First-principles data

1. 4H-silicon carbide, Be_Si, 4H polytype, charge 0, spin 1, on the hexagonal site of Si, about Cs symmetry, nucleus: C with 4 Si at 1.88 to 1.90 Å, 3.01 Å from the atom with the most spin, mean of 2 alike: HSE06 hybrid DFT principal ¹³C hyperfine coupling constant of smallest magnitude 1.91 MHz, intermediate-magnitude principal value of the ¹³C hyperfine tensor 2.31 MHz, ¹³C hyperfine tensor eigenvalue with the largest absolute value 9.94 MHz, core-polarization contribution to the ¹³C isotropic hyperfine coupling constant -2.98 MHz